N1 W1 [Pm-3m], V_N–F complex, fluorine with 4 W and 8 N in its coordination shell by PBEsol on rescaled r²SCAN geometries (remark: not checked against measurements; the lowest interstitial has a host atom off its site, which may take a high barrier to reach; in the undisturbed crystal it would dissolve less, bind to vacancies much more strongly and perhaps move faster) -> interstitial F–vacancy binding energy without zero-point correction (positive = attractive) 3.43 eV, Eb(F–vacancy) for interstitial F (positive = bound, incl. r²SCAN ZPE) 3.43 eV
Si–O bond cleavage in SiF3-OSi(OH)2F (a cluster model of SiO2) by HF in aqueous solution, 3 added explicit waters, c(etchant) = 1 mol/L, along the associative path by ωB97M-V/SMD//B3LYP-D4 (remark: this method missed its lab check) -> ΔG‡ of TS4 (Si–O bond scission) measured from the separated reactants at 25 °C 12.5 kJ mol⁻¹, relative Gibbs energy of the post-reaction complex (25 °C, separated reactants as zero) 4.5 kJ mol⁻¹
monoclinic HfO2 [P2_1/c], complex of substitutional fluorine on the oxygen site and hydrogen at an interstitial site, charge +1, spin 1/2, on the O site with 3 Hf at a mean 2.08 Å, about C1 symmetry, nucleus: Hf with 7 O at 2.06 to 2.25 Å, 3.2 Å from the atom with the most spin by DD-PBE0 on HSE06 geometries (remark: this charge is never the stable one) -> net spin within the atom's Voronoi cell 0.155 electrons
an isolated pair of neutral Cd and Bi atoms, lowest electronic state found, relative to the separate atoms by scalar-relativistic LDA (remark: not checked against measurements) -> pair potential V(r) at r = 0.9 Å 538.4 eV, pair potential V(r) at r = 1 Å 343.3 eV, pair potential V(r) at r = 1.1 Å 221.0 eV
Hf1 O4 Si1 [I4_1/amd], vacancy on the silicon sublattice, charge -3, spin 1/2, about Cs symmetry, nucleus: Hf with 8 O at 2.05 to 2.26 Å, 2.05 Å from the atom with the most spin by r²SCAN on HSE06 geometries (remark: this charge is never the stable one; the isotropic part lacks core polarization) -> isotropic component of the ¹⁷⁷Hf hyperfine tensor -8.94 MHz, ¹⁷⁷Hf dipolar HFC A_dip (A∥ = A_iso + 2A_dip) 2.46 MHz
elementary step *H2 + *Cl → *HCl + *H on the Si-terminated (011) surface of PtSi (lattice parameters b < a < c) by harmonic transition-state theory on r²SCAN+rVV10//rev-vdW-DF2 (remark: the same calculation in rev-vdW-DF2 missed its lab check on barriers) -> log10 of the forward rate constant in s⁻¹ at 200 °C, per site at unit coverages -1.2, log10 of the forward rate constant in s⁻¹ at 300 °C, per site at unit coverages 0.6, log10 of the forward rate constant in s⁻¹ at 400 °C, per site at unit coverages 1.9, log10 kb (s⁻¹ per site, unit coverages) at 300 °C 8.7
dissociative (e,2e) reaction of gas-phase ZnCl(O2CH) leading to neutral Zn(O2CH) and the Cl⁺ ion by CCSD(T)//ωB97X-D3(BJ) (remark: not checked against measurements) -> thermodynamic threshold (T = 0 K) 17.38 eV
layered hexagonal (held flat) Al0.83Sc0.17N with La on 8.33% of the cation sites, stress-free, one quasi-random Al36Sc8La4N48 cell by DFT-PBEsol (remark: not checked against measurements) -> energy above the wurtzite phase 162.6 meV per formula unit
hydroxylated ZrO2(-111) in the monoclinic phase, with 4.5 bridging OH/nm², reaction Mo(NMe2)4 → Mo(NMe2)3* + NMe2* (with further changes of bonds; Mo(NMe2)4 = tetrakis(dimethylamido)molybdenum), 1.33 nm² supercell by rev-vdW-DF2//r²SCAN+rVV10 (remark: r2SCAN+rVV10 missed its lab check on barriers; a lower path may exist; includes a rearrangement of the surface; its electronic state is in doubt) -> activation energy Ea referenced to the adsorbed state 1.06 eV
[Cr(C3H4N2)(H2O)5]3+ in water, octahedral, quartet, ligand bound by 1 ring N, protonated at ring N; ligand, in any protonation state: imidazole by ωB97M-V/SMD//B3LYP-D4 with no outer waters -> highest occupied MO energy -9.675 eV, LUMO energy (may be a diffuse state) -0.396 eV, implicit-solvent free energy of solvation -1801.1 kJ mol⁻¹, μ (center-of-mass origin) 10.91 D
tantalum cluster (n = 3) on a graphene support, without surface reaction by DFT-PBEsol (remark: the same calculation in r2SCAN+rVV10 missed its lab check) -> energy of the heaped or upright form less the flat-lying form 1.25 eV
O–I pair (neutral atoms, isolated), lowest electronic state found, relative to the separated-atom limit by scalar-relativistic LDA (remark: not checked against measurements) -> pair potential V(r) at r = 0.5 Å 847.6 eV, pair potential V(r) at r = 0.6 Å 478.2 eV, pair potential V(r) at r = 0.7 Å 286.8 eV, pair potential V(r) at r = 0.8 Å 179.4 eV, pair potential V(r) at r = 0.9 Å 112.8 eV, pair potential V(r) at r = 1 Å 67.68 eV